First-principles data

formula	space group	case	theory	calculated electronic gap between occupied and empty levels [eV]
Hg₃Zn₁₂S₃As₂Se₁₀	Cm, #8	pair in the close arrangement	PBEsol+D3(BJ)	0.000
ordered InSe₀.₅S₀.₅	P6₃mc, #186	neutral In vacancy (VIn) (site 2 of 4), 48-atom host supercell	r²SCAN	0.000